According to r2SCAN, brittle cleavage on a (001) plane containing an interstitial oxygen layer in molybdenum disilicide in I4/mmm, tetragonal (C11b structure, 2.44 O per nm² or 1 per 4 primitive cells of the plane, neutral cell, cut between atomic planes 1.33 Å apart, with Si outermost on both sides) has a traction (at a rigid opening of 0.25 Å) of 23.1 GPa, a traction (at a rigid opening of 0.45 Å) of 29.2 GPa, a traction (at a rigid opening of 0.56 Å) of 29.8 GPa, a traction (at a rigid opening of 0.65 Å) of 29.5 GPa, a traction (at a rigid opening of 0.9 Å) of 26.6 GPa and a traction (at a rigid opening of 1.4 Å) of 14.7 GPa.